Computed values

formula, case, functional, remark, result
H-terminated 4H-SiC(000-1) (one H per surface C), "O atom (bonded to C and Si of the surface) of adsorbed atomic O, θ = 1.02 nm⁻²", r2SCAN on r2SCAN+rVV10 geometries, "at best metastable, as a reacted form is lower; a bond of the surface opens", "Q_Bader of O (ground state) -1.39 e; Bader charge of O with the core hole (hole charge included) -0.81 e; number of electrons gained by the adsorbate on core-hole formation from Bader analysis, which overestimates the charge transfer 0.42"
the reaction MoF6(g) + 2 Al(CH3)3(g) → Mo(s) + 2 AlF3(g) + 3 C2H6(g), -, ωB97M-V with measured sublimation enthalpies, this method missed its lab check, ΔHr at 298 K -9.57 eV